Computed values

- WHfC(11-20) surface in P3m1, 7.7 Å film: LDA (remark: doubtful: it includes the strain energy of another functional's geometry) surface energy γ 3.35 J/m^2
- HgK₂O₂(100) surface in I4/mmm, 7.8 Å film: MACE-MPA-0+D3(BJ) (machine-learned potential) surface energy γ 0.55 J/m^2
- SiCO₄(110) surface in C222₁, 13.5 Å film: RPBE (remark: doubtful: it includes the strain energy of another functional's geometry) surface energy γ 0.11 J/m^2
- LaB₆(110) surface in Pm-3m, 11.8 Å film: PET-MAD-S 1.6 (machine-learned potential) surface energy γ 2.72 J/m^2
- InScY₂N₄(100) surface in I4/mmm, 4.8 Å film: PET-OMat-S (machine-learned potential) surface energy γ 0.80 J/m^2
- MoN in P63/mmc, (10-10) surface, 9.8 Å film: MACE-MPA-0 (machine-learned potential) surface energy γ 1.70 J/m^2
- Ti₂N₂O(010) surface in Cmc2₁, 9.0 Å film: WC (remark: doubtful: it includes the strain energy of another functional's geometry) surface energy γ 1.45 J/m^2
- CdLa₂Si(010) surface in Amm2, 6.8 Å film: MACE-MPA-0 (machine-learned potential) surface energy γ 0.82 J/m^2